First-principles data

Crystal	Space group	Case	Theory	Remark	Highest optical phonon frequency at Γ [1/cm]
B2 PdAl	Pm-3m	-1.2% biaxial strain in the (001) plane	EAM (force field)	without LO-TO splitting	230
Ru2Al3	P-3m1, no. 164	-	optB88-vdW	without LO-TO splitting	352
CaRuNiSi2	I-4m2, no. 119	-	MACE-MPA-0 (machine-learned potential)	without LO-TO splitting	326
Ba2Ga3Si	P6/mmm	-	DFT-r2SCAN	without LO-TO splitting	312